Simulation summary

- orthorhombic CBr4N2S3 (Pna21), at 2 GPa: r2SCAN+D4 hole mass (harmonic mean over directions) 2.317 m_e
- chalcopyrite magnesium germanium arsenide, +1.2% biaxial strain in the (100) plane: LDA hole mass (harmonic mean over directions) 0.115 m_e
- tetragonal Cu2SrSnSe4 (I-42m): r2SCAN hole mass (harmonic mean over directions) 0.689 m_e
- monoclinic Li2CrBr5 (Cm): PBEsol (remark: doubtful) hole mass (harmonic mean over directions) 3.795 m_e
- rhombohedral LiCa2AgCl6 (R3), at 2 GPa: r2SCAN (remark: doubtful) hole mass (harmonic mean over directions) 3.963 m_e
- monoclinic potassium carbonate (K2CO3) (P21/m): TASK (remark: doubtful) hole mass (harmonic mean over directions) 5.935 m_e
- monoclinic Al4TeSe5 (C2): PBEsol hole mass (harmonic mean over directions) 0.844 m_e, shear modulus (Hill average) 37.22 GPa, Young's modulus (Hill average) 95.99 GPa, median energy of the optical transitions 4.316 eV, Poisson's ratio (Hill average) 0.289
- KRb3Li4Te4 (I4mm), -1% biaxial strain in the (001) plane: PBEsol (remark: doubtful) hole mass (harmonic mean over directions) 0.735 m_e
- monoclinic InAl3BAs5 (Cm): SCAN hole mass (harmonic mean over directions) 0.210 m_e
- monoclinic AlGaTeSSe (Pc), +2.25% shear strain between [100] and [010]: PBEsol hole mass (harmonic mean over directions) 0.482 m_e, energy relative to the unstrained cell 1.023 meV/atom, shear stress 0.521 GPa
- tetragonal lanthanum vanadate (I41/amd), +1% uniaxial strain along [100]: r2SCAN (remark: doubtful) hole mass (harmonic mean over directions) 1.558 m_e
- Cd3ZnTe4 (P-43m): LDA hole mass (harmonic mean over directions) 0.128 m_e
- β-acetonitrile (C2H3N) (Cmc21), at 3 GPa: r2SCAN+D4 hole mass (harmonic mean over directions) 1.397 m_e
- tetragonal SiGeO4 (I-4), +1.8% shear strain between [100] and [001]: PBEsol (remark: doubtful: two programs disagree under PBEsol) hole mass (harmonic mean over directions) 4.621 m_e
- AsSeCl (P21/m): rev-vdW-DF2 hole mass (harmonic mean over directions) 1.478 m_e, shear modulus (Hill average) 13.69 GPa, Young's modulus (Hill average) 34.82 GPa, median energy of the optical transitions 3.735 eV, Poisson's ratio (Hill average) 0.272
- triclinic C4Cl4S3 (P-1), at 3 GPa: r2SCAN+D3(BJ) hole mass (harmonic mean over directions) 3.184 m_e
- chalcostibite copper antimony disulfide (Pnma), -3.6% uniaxial strain along [010], other dimensions held: PBEsol hole mass (harmonic mean over directions) 0.768 m_e, energy relative to the unstrained cell 10.07 meV/atom, uniaxial stress, positive in tension -4.493 GPa
- C7H11NO5 (P-1), -2% uniaxial strain along [010]: r2SCAN (remark: doubtful) hole mass (harmonic mean over directions) 5.792 m_e
- tetragonal Rb2MgBr2Cl2 (I4/mmm), on the lattice of Cs2MgBr2Cl2: LDA hole mass (harmonic mean over directions) 1.892 m_e
- Zn2Pb3SnS6 (P3m1), on the lattice of Cd2Pb3SnS6: PBEsol hole mass (harmonic mean over directions) 0.500 m_e
- orthorhombic zirconium titanate (ZrTiO4) (Pmmm), -2.4% uniaxial strain along [010]: LDA hole mass (harmonic mean over directions) 2.029 m_e
- cubic Zr3TiO8 (P-43m): HSE06 (remark: doubtful) hole mass (harmonic mean over directions) 2.301 m_e
- RbBr (R3m): r2SCAN hole mass (harmonic mean over directions) 1.645 m_e
- trigonal CaCu2Se2 (P-3m1): SCAN hole mass (harmonic mean over directions) 0.322 m_e